DFT results

Within r2SCAN meta-GGA, HgZn4Cl6 [P-4m2, #115] (wavelength: 633, thickness: 10) is found to have a CIE a* of -7, a CIELAB b* of 31, a chroma C* of 32, a solar absorption efficiency of a flat surface of 52 %, a visible light transmittance of a film 10 nm thick of 93 % and a width of the spectral range with hyperbolic behavior of 1.10 eV.

Within r2SCAN meta-GGA, Li4AgH3 [R-3m] (wavelength: 633, thickness: 10) is found to have a CIE a* of -3, a CIELAB b* of 40, a chroma C* of 40, a solar absorption efficiency of a flat surface of 47 %, a visible light transmittance of a film 10 nm thick of 85 % and a width of the spectral range with hyperbolic behavior of 2.06 eV.

Within GGA-PBEsol, SrPd2As2 [I4/mmm, #139] (wavelength: 633, thickness: 10) is found to have a CIE a* of 2, a CIELAB b* of 3, a chroma C* of 3, a solar absorption efficiency of a flat surface of 47 %, a visible light transmittance of a film 10 nm thick of 39 % and a width of the spectral range with hyperbolic behavior of 0.00 eV.

Pb2CdAuO6 [Cmmm, #65] (wavelength: 633, thickness: 200) was studied in GGA-PBEsol, where its CIE a* equals 1, its CIELAB b* equals -4, its chroma C* equals 4, its solar absorption efficiency of a flat surface equals 72 %, its visible light transmittance of a film 200 nm thick equals 4 % and its width of the spectral range with hyperbolic behavior equals 0.56 eV.

KCu2S2 [Pnnm, #58] (wavelength: 633, thickness: 10) was studied in r2SCAN meta-GGA, where its CIE a* equals 33, its CIELAB b* equals 42, its chroma C* equals 53, its solar absorption efficiency of a flat surface equals 63 %, its visible light transmittance of a film 10 nm thick equals 94 % and its width of the spectral range with hyperbolic behavior equals 1.93 eV.

Within r2SCAN meta-GGA, Cs7CdBC57 [Pm, #6] (wavelength: 633, thickness: 10) is found to have a CIE a* of 34, a CIELAB b* of -9, a chroma C* of 35, a solar absorption efficiency of a flat surface of 59 %, a visible light transmittance of a film 10 nm thick of 93 % and a width of the spectral range with hyperbolic behavior of 1.05 eV.

Li2IrPt [P-6m2, #187] (wavelength: 633, thickness: 10) was studied in r²SCAN+rVV10, where its CIE a* equals -1, its CIELAB b* equals -6, its chroma C* equals 6, its solar absorption efficiency of a flat surface equals 39 %, its daylight transmission through a film of thickness 10 nm equals 30 % and its width of the spectral range with hyperbolic behavior equals 1.37 eV.

Li5Pt3Sb3 [I-4m2] (wavelength: 633, thickness: 10) was studied in GGA-PBEsol, where its CIE a* equals 35, its CIELAB b* equals 28, its chroma C* equals 45, its solar absorption efficiency of a flat surface equals 33 %, its visible light transmittance of a film 10 nm thick equals 77 % and its width of the spectral range with hyperbolic behavior equals 0.00 eV.